First-principles data

compound & space group & method & net moment [μB per atom] \\
\hline
BaO12Ru3 & R3c & DFT (r2SCAN) & 0.12 \\